Computed values

At the SevenNet-l3i5 (machine-learned potential) level, GaInZnSe$_3$Te (P1) shows a compression modulus of 30 GPa. At the PBEsol level, HfGeO4 (I-4m2) shows a compression modulus of 185 GPa. As measured, HfGeO4 (I41/a) has a bulk modulus of 242 GPa.